compound, experiment, functional, remark, result
zinc telluride/InₓAl₁₋ₓP (x = 0.875) interface on a (110) InAs₀.₃₁₂₅P₀.₆₈₇₅ substrate, -, HSE06 with spin–orbit coupling, -, valence band offset of ZnTe with respect to In₀.₈₇₅Al₀.₁₂₅P 0.470 eV; calculated band gap of ZnTe 2.01 eV; calculated band gap of In₀.₈₇₅Al₀.₁₂₅P 1.36 eV
barium stannate/silver niobate interface on a (001) PrScO₃ substrate, -, a dielectric-dependent hybrid with spin–orbit coupling, -, valence band offset of BaSnO₃ with respect to AgNbO₃ -1.28 eV; calculated band gap of BaSnO₃ 3.55 eV; calculated band gap of AgNbO₃ 2.21 eV
gallium nitride/aluminum nitride interface on a (0001) Al₀.₃₁₂₅Ga₀.₆₈₇₅N substrate, "the interface of AlN with GaN (wurtzite): valence band offset = 0.8 eV (GaN's edge is the higher, film, (0001) face, x-ray photoemission spectroscopy)", HSE06 with spin–orbit coupling, this method failed a lab check: barrier for holes, valence band offset of GaN with respect to AlN 0.602 eV
AlₓGa₁₋ₓN (x = 0.875)/aluminum nitride interface on a (101̄0) Al₀.₃₇₅Ga₀.₆₂₅N substrate, -, HSE06 with spin–orbit coupling, this method failed a lab check: barrier for holes, valence band offset of Al₀.₈₇₅Ga₀.₁₂₅N with respect to AlN 0.142 eV
InₓGa₁₋ₓAs (x = 0.9375)/Al₀.₃₁₂₅Ga₀.₆₈₇₅As₀.₃₇₅Sb₀.₆₂₅ interface on a (001) In₀.₈₇₅Al₀.₁₂₅As substrate, -, HSE06 with spin–orbit coupling, -, valence band offset of In₀.₉₃₇₅Ga₀.₀₆₂₅As with respect to Al₀.₃₁₂₅Ga₀.₆₈₇₅As₀.₃₇₅Sb₀.₆₂₅ -0.297 eV; calculated band gap of In₀.₉₃₇₅Ga₀.₀₆₂₅As 0.322 eV
silver niobate/calcium hafnate interface on a (001) SrTiO₃ substrate, -, a dielectric-dependent hybrid with spin–orbit coupling, -, valence band offset of AgNbO₃ with respect to CaHfO₃ 1.24 eV; calculated band gap of AgNbO₃ 2.18 eV; calculated band gap of CaHfO₃ 6.71 eV
zinc oxide/MgₓZn₁₋ₓO (x = 0.375) interface on a (101̄0) Al₀.₅Ga₀.₅N substrate, -, HSE06 with spin–orbit coupling, this method failed a lab check: barrier for holes, valence band offset of ZnO with respect to Mg₀.₃₇₅Zn₀.₆₂₅O 0.400 eV
sodium antimonate/lead titanate interface on a (001) LaGaO₃ substrate, -, a dielectric-dependent hybrid with spin–orbit coupling, -, valence band offset of NaSbO₃ with respect to PbTiO₃ -1.98 eV; calculated band gap of NaSbO₃ 3.39 eV; calculated band gap of PbTiO₃ 2.38 eV